DFT results

CCHCHCHCC adsorbed on Mo(321) / rev-vdW-DF2 / d(C_ads–Mo_surf), shortest 2.02 Å / r_max(C–C), adsorbate-internal bonds 1.45 Å / r_max(C–H), adsorbate-internal bonds 1.10 Å